PdAl₂ (Fm3̄m), Pt at the Pd position, Pt doping level: 12.5%
functional: r2SCAN
lattice constant a: 5.903 Å
mean distance from the doped site to its 8 nearest neighbours: 2.551 Å
change in volume per atom: 0.033 %

Ca₂GeS₄ (P2₁), neutral S vacancy (site 1 of 4), supercell size: 28 atoms, reference: pure elements
functional: PET-OMat-S (machine-learned potential)
defect formation energy: 1.71 eV

Ba₂Ag₄SbAs₃ (P4̄m2), neutral As vacancy (4-fold site), 30 atoms per supercell
functional: r2SCAN+D3(BJ)-ATM
remark: doubtful: the average over energy may be far from the value at the Fermi level itself, and can even change the other way
density of states within about 0.4 eV of the Fermi level: 0.279 states/eV per atom

RuGeSi (001) (P4/nmm), 21.5 Å thick layer
functional: LDA
calculated band gap: 0.00 eV

Cu3Au-type VPt₃, Sc at the Pt position, 1 in every 24 substituted
functional: SevenNet-l3i5 (machine-learned potential)
substitution energy: -1.86 eV

RuNi₄Al₅ (C2/m)
functional: SevenNet-l3i5 (machine-learned potential)
bulk modulus: 173 GPa

PuNiC₂ (010) (Amm2), 6.8 Å thick layer
functional: HSE03
net moment: 1.38 μB/atom

BeHgS₂ (I4̄2d)
functional: r2SCAN+D3(BJ)
mean electron mass: 0.24 m_e

Na₂MnSnSe₄ (P4̄)
functional: B1WC
calculated widest gap near the Fermi level: 2.319 eV
calculated gap between filled and empty levels: 2.319 eV
largest spin moment on one atom: 4.382 μB

Sc₄IrZn₃ (P4/mmm)
functional: rev-vdW-DF2
density of states within about 0.4 eV of the Fermi level: 0.657 states/eV per atom

Pd₃Pt₃AlIn (C2/m)
functional: SevenNet-0 (machine-learned potential)
energy of formation: -0.55 eV/atom

Pt2Te (P63/mmc), (0001) surface, 17.4 Å film
functional: HSE06
remark: doubtful: it includes the strain energy of another functional's geometry
surface energy: 1.82 J/m2

Sm₂CrMoO₈ (I4̄m2)
functional: PBEsol
density: 5.444 g/cm³
mean distance to the nearest neighbour: 1.844 Å
lattice constant a: 7.372 Å
lattice constant c: 6.472 Å
mean distance from Cr to its 4 nearest neighbours: 1.696 Å
mean distance from Mo to its 4 nearest neighbours: 1.770 Å

CrCo5Ga4 (P4/mmm)
functional: PET-OMat-S (machine-learned potential)
elastic constant C44: 106.6 GPa
Poisson's ratio (Hill average): 0.319
longitudinal speed of sound in a polycrystal: 5.586 km/s
transverse speed of sound in a polycrystal: 2.881 km/s
elastic Debye temperature: 420.4 K

V2Pt2SSe7 (Pm), Te substituting for Se (site 2 of 7), 1 in 14
functional: BEEF-vdW
density of states within about 0.4 eV of the Fermi level: 0.420 states/eV per atom
spin polarisation near the Fermi level: 52.75 %
net spin moment of the cell: 3.846 μB
largest spin moment on one atom: 1.152 μB

RbI3 (Pnma), Na substituting for Rb, 1 in 8
functional: GW (G₀W₀@r2SCAN)
calculated widest gap near the Fermi level: 3.715 eV
calculated gap between filled and empty levels: 3.715 eV